DFT results

| Crystal | Space group | Theory | Result |
|---|---|---|---|
| schaurteite (Ca$_3$Ge(SO$_4$)$_2$(OH)$_6$·3H$_2$O) | - | DFT (r2SCAN) | EFG V$_{zz}$ (Ca) -2.41 ×10²¹ V/m²; asymmetry parameter η of the Ca EFG tensor 0.41; Ca NQCC (absolute value) 2.37 MHz; highest ν$_{NQR}$(Ca) 0.500 MHz; EFG V$_{zz}$ (Ge) 0.29 ×10²¹ V/m²; asymmetry parameter η of the Ge EFG tensor 0.00 |
| TiMnCo2Pt2Al2 | P-4m2 | DFT (r2SCAN) | Pt–Al nearest-neighbor distance 2.59 Å; Ti–Pt nearest-neighbor distance 2.59 Å; Co–Al nearest-neighbor distance 2.60 Å; Mn–Co nearest-neighbor distance 2.60 Å |
| Er$_4$RhIn | F$\bar{4}$3m | DFT (r2SCAN) | Er 5d orbital occupancy per atom 2.0; centroid of the occupied Er 5d PDOS (E$_F$ = 0) -1.72 eV; Rh 4d orbital occupancy per atom 8.4; centroid of the occupied Rh 4d PDOS (E$_F$ = 0) -2.81 eV; In 5s orbital occupancy per atom 1.1; centroid of the occupied In 5s PDOS (E$_F$ = 0) -5.90 eV |
| Fe$_3$Rh$_{12}$Zn | P4/mmm | DFT (r2SCAN) | ΔH$_f$ -0.11 eV atom⁻¹ |